DFT results

Crystal & Space group & Case & Functional & Remark & Result & measured \\
\hline
antifluorite Mg2Sn & Fm-3m & (111) surface, 11.7 Å film & PBEsol & - & mean distance to the nearest neighbour 2.866 Å; distance between the film's outermost nuclei 9.190 Å; shortest distance between two atoms 2.818 Å & - \\
ordered In$_{0.5}$Ga$_{0.5}$(1 1 0) & #221 & slab thickness = 15.0 Å & PET-OMat-S (machine-learned potential) & - & surface energy 0.29 J/m2 & - \\
MoSeTe & #156 & two-dimensional crystal, 1L & HSE06 & doubtful & electron affinity 4.01 eV & - \\
Ti$_{2}$AgCu(1 1 0) & #99 & slab thickness = 8.9 Å & PBEsol & - & work function 4.39 eV & - \\
ordered In$_{0.375}$Ga$_{0.625}$N & #156 & Zn dopant on an In site (Zn$_{\mathrm{In}}$) (site 2 of 3), 11.1% Zn doping & PBE & - & lattice constant a 3.330 Å; lattice constant c 21.94 Å; mean distance from the doped site to its 4 nearest neighbours 2.029 Å; change in volume per atom -1.384 % & - \\
In3AsSb2 & I-4m2 & (100) surface, 9.0 Å film & HSE06+D3(BJ) & - & ionization potential 4.98 eV & - \\
α-cristobalite SiO$_{2}$(0 0 1) & #92 & slab thickness = 5.3 Å & LDA & doubtful: it includes the strain energy of another functional's geometry & surface energy 2.18 J/m2 & SiO2 (amorphous, fused silica): mean surface energy = 0.3 J/m² (approximate, solid-vapour) \\
VAg$_{3}$(1 1 1) & #221 & slab thickness = 9.5 Å & PBE & - & work function 4.34 eV & - \\